Calculated properties

We ran r²SCAN on HSE06 geometries on the Si_B–Vac_B pair in h-BN (P6_3/mmc, hexagonal) (at the measured lattice, charge -3, spin 1/2, about C1 symmetry, nucleus: N with 2 B at 1.44 to 1.57 Å and 1 Si at 1.69 Å, part of the defect, 1.69 Å from the atom with the most spin) and found that its ¹⁴N nuclear quadrupole coupling constant is -3.26 MHz and its Voronoi spin population of the atom is 0.075 electrons.
When the reaction Rh(C2H4)2(Cp)* → Rh(cyclo[CCHCHCHCH])(C2H4)2* + H* on Rh(211) precovered with 7.3 CO per nm² (1.78 nm² cell) is calculated with RPBE//rev-vdW-DF2 (remark: an adsorbate's ring lies on the surface, and has nearly left its metal; an adsorbed state may be short-lived; the reactant is unbound in this method, so this means little), the energy barrier for the surface reaction from the adsorbed initial state is 0.59 eV.
We ran RPBE//rev-vdW-DF2 on the formation of CH3O* and H* from CH3OH* on the Ir(111) slab with Cp preadsorbed at a surface density of 1.9 nm⁻² (supercell area of 1.61 nm²) (remark: the layer has a lower arrangement that the search missed; any barrier to entering the layer is left out) and found that its E_a,app (from the gas-phase reactant) is 0.92 eV.
When the cleavage of the Mo–O bond by HF in water for the MoO2(OH)-OMoO2OH cluster model of MoO3 (3 extra explicit H2O, [etchant] = 1 M, incoming ligand coordinates to the metal first) is calculated with r²SCAN-D4/SMD//B3LYP-D4 (remark: this method missed its lab check; the metal has fewer neighbors than in many solids, so may react far more easily than its film; the metal may hold too few waters; ωB97M-V's barriers on metals are below measured ones; forms with a further bridge, which can be much lower, were left out), the Δ‡G at 25 °C (greatest increase from the reactants or any preceding local minimum) is 28.7 kJ/mol and the log10 of the per-bond transition state theory rate in s⁻¹ at 25 °C in 1 M etchant is 7.8.
When the N_O–Ti_Hf pair in monoclinic HfO2 (charge -1, on the O site with 4 Hf at 2.14 to 2.25 Å, atom: N with 1 Ti at 1.94 Å and 3 Hf at 2.16 to 2.25 Å, part of the defect) is calculated with HSE06 ΔSCF on r²SCAN geometries (remark: such values missed their lab check), the N 1s XPS chemical shift vs. N on the O site (q = -1) is 0.23 eV.
We ran HSE06 on Cl at an interstitial site in amorphous Ga-Zn oxide (Ga:Zn = 5:1 at. ratio) (remark: a learned potential made the glass; not checked against measurements; a lower hop is often missed; one hop doesn't show how mobile it is) and found that its σ_site of the lowest single-jump barrier for Cl migration, charge -1 is 0.51 eV.
When the reaction Ta-N-H* + Si2Cl6 → Ta-N-Si(SiCl3)Cl2* + HCl (next cycle's ligand exchange; following N-H* + TaCl5 → N-TaCl4* + HCl and then N-TaCl4* + NH3 → N-TaCl3(NH2)* + HCl and then N-TaCl3(NH2)* + NH3 → N-TaCl2(NH2)2* + HCl and then N-TaCl2(NH2)2* + NH3 → N-TaCl(NH2)3* + HCl and then N-TaCl(NH2)3* + NH3 → N-Ta(NH2)4* + HCl; the grafted Ta is bonded to one NH of the surface; SiCl3 = trichlorosilyl) on β-Si3N4(0001) with NH2 at 6.0 × 10¹⁴ cm⁻² and NH at 6.0 × 10¹⁴ cm⁻² (cell area 1.50 nm²) is calculated with r²SCAN+rVV10, the ΔZPE‡ relative to the adsorbed pre-reaction complex is -0.05 eV, the zero-point energy correction to the transition-state energy relative to the separated reactants is 0.04 eV and the vibrational zero-point contribution to the adsorption energy ΔE_ads in the pre-reaction complex is 0.08 eV.
When the reaction AlCH3(g) + H* → AlH(CH3)* (insertion in a surface bond) at a surface N atom on H-terminated GaN(000-1) (H on 3 of every 4 surface atoms, 1.05 nm² slab cell) is calculated with ωB97M-V//r²SCAN+rVV10 (remark: not checked against measurements), the reactant adsorption energy (negative if bound) is -1.61 eV and the energy change on going from the separated reactants to the product is -2.77 eV.
We ran HSE06 on r²SCAN geometries on an O atom (bonded to 2 In and 1 Ga at 1.87 to 2.16 Å) in amorphous In-Ga-Zn-O (In:Ga:Zn = 1:1:2) (pristine structure from quench run 8) (remark: such values missed their lab check; a learned potential made the glass) and found that its ¹⁷O quadrupolar coupling constant C_Q is 5.41 MHz.
We ran harmonic transition-state theory on rev-vdW-DF2 on the TiF4* + SiCl3* → TiF3* + SiCl3F* step on the (0001) surface of Ti5Si3 with mixed Si/Ti termination (remark: this method missed its lab check on barriers; the program warned about an electronic state; the barrier may be too low, as DFT didn't follow the whole path; a much lower path may exist) and found that its log10 of the forward rate coefficient in s⁻¹ per surface site at 200 °C, for unit coverages of the reactants is -3.3, its log10 of the forward rate coefficient in s⁻¹ per surface site at 300 °C, for unit coverages of the reactants is -0.5, its log10 of the forward rate coefficient in s⁻¹ per surface site at 400 °C, for unit coverages of the reactants is 1.6 and its common logarithm of the rate constant of the back reaction in s⁻¹ per site, at 300 °C and unit coverages is 3.3.
When the reaction Ga(PEt3)* + 3 F* → Ga vacancy + GaF3(PEt3)(g) at a top Ga atom (originally bonded to 5 F) on GaF3(01-12) at its fivefold site (2.01 nm² cell) is calculated with RPBE//r²SCAN+rVV10 (remark: not checked against measurements; a state may be metastable), the desorption energy of the volatile etch product is 1.72 eV.
We ran r²SCAN on r²SCAN+rVV10 geometries on a Cl atom (in BCl2; bonded to B, and to Al of the surface) of reacted BCl3 (split into BCl2 (on Al and O) and Cl (on Al)) on bare a-Al2O3 (adsorption density 0.90 nm⁻²) (remark: one small patch, and a learned potential made the glass; other products may be lower) and found that its atoms-in-molecules (AIM) charge on Cl in the ground state is -0.72 e, its net Bader charge of the core-ionized chlorine atom, core-hole charge included is 0.03 e and its Bader electrons gained by the adsorbate upon core-hole creation (overestimates the charge transfer) is 0.18.
When the band of the Si-N stretch of NH2 bonded to Hf and Si (2 modes per cell) at the reacting site after the step N-H* + HfCl4 → N-HfCl3* + HCl on NH2-functionalized (101) face of α-cristobalite SiO2 (4.9 groups/nm²) (1.6 nm² surface cell) is calculated with rev-vdW-DF2 (remark: such values missed their lab check in r2SCAN+rVV10; one of several forms of this termination; the product may have lower forms), the intensity-weighted band centre (harmonic) is 805 1/cm.
We ran optB86b-vdW on a vertically stacked bilayer of ZrSSe over GaSe (ZrSSe ordered Se-Zr-S from below) in AbbA CaB stacking (site order bottom to top, uppercase = anion, coherently strained layers) (remark: not checked against measurements) and found that its change in electrostatic potential from the bottom vacuum to the top vacuum is 48.4 mV, its interlayer shear mode of rigid layers is 12.5 1/cm and its layer-breathing mode (LBM) frequency for rigid layers is 29.0 1/cm.
We ran TASK on r²SCAN geometries on As-substituted SnO2 (P42/mnm, 2.08% of the Sn sublattice, dopant concentration 5.7×10²⁰ cm⁻³) (periodically repeated neutral dopants, lattice constants fixed at the undoped r2SCAN values, no SOC) (remark: not checked against measurements) and found that its electron–dopant scattering potential (rms matrix element × cell volume) for states 0.57 Å⁻¹ apart and 1.07 eV from the band edge is 290 eV Å³.
We ran BEEF-vdW on rev-vdW-DF2 geometries on an ordered monolayer of the thiol C11H25NS (R-SH → RS* + ½ H2, R = 11-aminoundecyl) on bare Ni(111) (3.85 molecules per nm², 1 per cell) (remark: not checked against measurements) and found that its monolayer formation energy per molecule from the uncoated substrate and the vapor (negative values favorable) is -1.95 eV and its φ (uncoated substrate) is 5.28 eV.
When an O atom (bonded to 3 Ga; 3.64 Å from the defect) at interstitial H (charge -1; as H on metal; nearest metals Zn at 1.7 Å, Ga at 1.8 Å, Zn at 3.1 Å, Zn at 3.2 Å and Ga at 3.2 Å) in amorphous Ga-Zn-O with Ga:Zn = 1:1 is calculated with HSE06 on r²SCAN geometries (remark: such values missed their lab check; a learned potential made the glass; usually not the lowest form at this charge), the ¹⁷O quadrupolar coupling constant C_Q is 5.64 MHz.
We ran HSE06 ΔSCF on a Ga atom (bonded to 1 O at 1.91 Å and 3 N at 1.93 to 1.94 Å; bonded to the added O; 1.7 Å into the GaN from the interface at the N face (000-1) of GaN) at an N dangling bond (backed by three Ga) with O in place of the N (charge 0; 1.2 Å into the GaN from the interface at the N face (000-1) of GaN) in a stack of Al2O3/GaN(0001) (remark: atoms' shifts narrowly missed their lab check; one small model of the interface; the glass has partly ordered) and found that its Ga 2p core-level shift relative to the mean binding energy inside defect-free GaN is 0.41 eV.
We ran r²SCAN on r²SCAN+rVV10 geometries on the reaction Ge-Ge + H2 → Ge-H + H-Ge of one molecule with one Ge-Ge bond in amorphous GeSe network (representative site, bond length 2.55 Å, first shell of attacked Ge: 2 Se + 2 Ge, first shell of leaving Ge: 3 Se + 1 Ge at 105°, 115°, 132° to the bond) (remark: barely checked against measurements; a learned potential made the glass; other bonds change too; probably about 0.2 eV too low, to judge by coupled cluster on molecules; includes a lasting rearrangement of the glass; a higher saddle may lie on the way) and found that its energy of the transition state with respect to the separated reactants (free molecule and glass) is 1.68 eV.
When Ta-doped HfS2 (P3̅m1), 11.1% Ta_Hf, 1.7×10²¹ cm⁻³ (layered bulk crystal, periodic neutral dopants, pristine r2SCAN+rVV10 cell, no SOC) is calculated with TASK on r²SCAN+rVV10 geometries (remark: not checked against measurements; its carriers are neither clearly free nor bound), the ΔE_V on doping (host-core aligned) is -0.019 eV, the spectral weight retained by the valence band edge is 100 %, the Ta character at the top of the valence band is 0.2 % and the VBM exchange splitting ΔE_ex (minority − majority) is -0.006 eV.
When the recoil ejection of GaF from the surface of rearranged form of amorphous InGaZnO4 with OH, then modified (added HF: 0.9 per nm²) (kick along the outward normal to the group GaF as a whole, which has 4 Ga-O bonds to the surface and whose Ga lies 1.70 Å below the highest atom, 1.16 nm² cell at 0 K) is calculated with r²SCAN (remark: a learned potential made the glass), the mean Ga-O bond length between it and the substrate before the kick is 1.93 Å, the d(Ga-F) within the group, prior to the kick is 1.86 Å, the summed Bader atomic charges of the moiety before the momentum kick is 1.17 e, the initial Bader charge of the Ga recoil atom is 1.96 e and the average QTAIM charge of the O atoms directly bonded to it before the impulse is -1.29 e.
We ran rev-vdW-DF2 on NH3* + F* → NH2* + HF* at the Si-terminated (021) facet of ZrSi2, Miller indices referred to axes c < a < b (remark: this method missed its lab check) and found that its ΔE‡ from the separately adsorbed reactants is 1.04 eV.
We ran PBEsol on HSE06 geometries on a Si dangling bond (backed by two Si and one O) (charge +1; 1.0 Å into the Si from the Si/SiO2 interface at the channel's upper face; nearest its centre are Si at 0.0 Å, O at 1.6 Å and Si at 2.3 Å) in a stack of HfO2-on-SiO2 dielectric stack on the (001) surface of silicon (remark: atoms' shifts narrowly missed their lab check; one small model of the interface) and found that its defect-induced initial-state Si 2p core-level shift for one atom 3.3 Å from the defect center is 0.50 eV, its defect-induced initial-state O 1s core-level shift for one atom 3.6 Å from the defect center is 0.21 eV, its defect-induced Si 2p core-level binding energy shift (initial-state approximation, mean of 3 atoms at 3.8 Å from the defect centre) is 0.33 eV, its initial-state Si 2p core-level shift (CLS) in binding energy due to the defect for a single atom at 3.9 Å from its centre (3rd highest in value of 3 inequivalent sites there) is 0.17 eV, its Si 2p initial-state CLS induced by the defect, mean over 2 atoms at a distance of 3.9 Å from the defect centre, 2nd highest in value among 3 atom classes at that distance is 0.30 eV and its initial-state contribution to the defect-induced Si 2p binding-energy shift ΔE_B of an individual atom 3.9 Å from the defect center (algebraically largest of 3 distinct shifts at that distance) is 0.36 eV.
When Zr-N cleavage by F⁻(aq) in ZrF3-NH2 (oxidized Zr nitride surface, cluster model) (3 extra explicit H2O, [etchant] = 1 M, incoming ligand coordinates to the metal first) is calculated with DLPNO-CCSD(T)/CBS//B3LYP-D4 plus ωB97M-V/SMD solvation (remark: this method missed its lab check; the metal has fewer neighbors than in many solids, so may react far more easily than its film; the metal may hold too few waters; ωB97M-V's barriers on metals are below measured ones), the Δ‡G at 25 °C (greatest increase from the reactants or any preceding local minimum) is 51.3 kJ/mol and the log10 of the per-bond transition state theory rate in s⁻¹ at 25 °C in 1 M etchant is 3.8.
When wurtzite Al0.67Sc0.33N alloyed with Zn and Hf at 8.33% and 8.33% of the cation sites, respectively (zero external stress, random alloy modelled by one Al24Sc16Hf4Zn4N48 SQS) is calculated with HSE06 on r²SCAN+rVV10 geometries (remark: this method missed its lab check), the calculated band gap (counting any defect levels) is 3.35 eV.
When a Zn atom (bonded to 4 O; 2.79 Å from the defect) at interstitial H (charge +1; as a hydroxyl; nearest metals In at 2.7 Å, Zn at 2.7 Å, Zn at 2.8 Å, In at 2.8 Å and In at 2.9 Å) in amorphous In-Ga-Zn-O (In:Ga:Zn = 4:1:1) is calculated with LAK on r²SCAN geometries (remark: such values missed their lab check; a learned potential made the glass), the C_Q (e²qQ/h) of ⁶⁷Zn is 19.7 MHz.
When SiH2Cl2 on Si-terminated tetragonal WSi2(112) with 14.5 preadsorbed Si atoms/nm² (supercell area of 1.24 nm²) is calculated with r²SCAN+rVV10//rev-vdW-DF2 (remark: the same calculation in rev-vdW-DF2 missed its lab check on clean surfaces; the surface itself rearranges; the layer rearranges into a lower form than its reference; an adsorbed state may be short-lived; the search may have missed a lower arrangement of the layer), the E_ads (negative if bound) is -0.61 eV and the adsorption energy difference from the bare surface (positive if weaker) is -0.22 eV.
When a Mg atom (in C10H8Mg; bonded to 7 C, and to 3 Ta of the surface) of reacted MgCp2 (split into C10H8Mg (on Ta) and 2 × H (on Ta)) on bare Ta(110) slab (adsorption density 0.81 nm⁻²) is calculated with r²SCAN ΔSCF on r²SCAN+rVV10 geometries (remark: not checked against measurements; other products may be lower), the core-level Mg 2p3/2 binding-energy shift (relative to Mg bonded to 10 C in gaseous MgCp2, after adding the adsorbate-free surface's work function) is -1.35 eV, the initial-state part of the Mg 2p3/2 shift (relative to Mg bonded to 10 C in gaseous MgCp2, after adding the adsorbate-free surface's work function) is 1.45 eV and the final-state (screening) part of the Mg 2p3/2 shift (relative to Mg bonded to 10 C in gaseous MgCp2, after adding the adsorbate-free surface's work function) is -2.80 eV.
When a Si dangling bond (backed by three C) with added SH near the interface of Al2O3 on 4H-SiC(0001) (d = 0.9 Å into 4H-SiC, interface 1: Al2O3/Si-face 4H-SiC(0001)) is calculated with HSE06 (remark: one site in one model; a metastable level; a lower structure may be missing; the passivant also bonds to other atoms; the passivant doesn't stay bonded at the defect; the defect moves or rebonds away from this site; a nearby site is lower; a lower state of another sort isn't counted; its depth differs with its charge; this method missed its lab check), the E_t − E_v (+1/0), 4H-SiC is 0.61 eV.
We ran LDA on antipolar orthorhombic (Pbca) HfO2 with C on 3.12% of the anion sites and compensating vacancies on 3.12% of the O sites (stress-free, Hf32C2O60 cell) (remark: not checked against measurements) and found that its energy difference from the polar Pca2_1 phase, E − E(Pca2_1) is -29.4 meV per formula unit.
When the reaction CH3CH(CH3)OH* → CH3CH(CH2)OH* + H* on Ru(0001) precovered with 3.1 Me-amd per nm² (1.59 nm² cell, Me-amd: N,N'-dimethylacetamidinate) is calculated with rev-vdW-DF2 (remark: this method missed its lab check on clean surfaces' barriers; the barrier may be too high, as the path starts above the reactants' lowest state; it binds differently on the clean surface; the clean surface's cell may differ in width), the change in transition-state energy from the clean surface, with both energies relative to the gas is 1.18 eV.
We ran harmonic transition-state theory on r²SCAN+rVV10//rev-vdW-DF2 on the ring-opening step cyclo[C(CH)CCCHCH]* → CHC(C)CHCHC* on the Al-terminated Ni2Al3(10-11) surface (remark: the same calculation in rev-vdW-DF2 missed its lab check on barriers; the saddle has no imaginary mode on a rigid slab; the barrier may be too low, as DFT didn't follow the whole path) and found that its log10 of the forward rate constant in s⁻¹ at 200 °C is 0.0, its log10 of the forward rate constant in s⁻¹ at 300 °C is 2.3, its log10 of the forward rate constant in s⁻¹ at 400 °C is 3.9 and its log10 of the reverse rate coefficient in s⁻¹ at 300 °C is 4.1.